- iron monoaluminide (space group Pm-3m), in tension along [111], other stresses relaxed: r2SCAN (remark: a lower, probably false magnetic state was set aside; run without spin, though a magnetic state lies lower at the highest stress) distance between the Fe-Al neighbours that the load stretches most (at 0% tensile strain) 2.459 Å, distance between the Fe-Al neighbours that the load stretches most (at 1% tensile strain) 2.484 Å, distance between the Fe-Al neighbours that the load stretches most (at 2.5% tensile strain) 2.521 Å, distance between the Fe-Al neighbours that the load stretches most (at 5% tensile strain) 2.582 Å, distance between the Fe-Al neighbours that the load stretches most (at 7.5% tensile strain) 2.644 Å, distance between the Fe-Al neighbours that the load stretches most (at 10% tensile strain) 2.705 Å